Computed values

FeLiF6 (R-3, No. 148)
functional: DFT (LDA)
remark: doubtful
hole effective mass (harmonic mean over directions): 3.930 m_0

NbLuS2O2 (C2, No. 5)
functional: DFT-PBEsol
hole effective mass (harmonic mean over directions): 0.654 m_0
highest Gamma-point phonon wavenumber of the calculated cell: 718.9 cm-1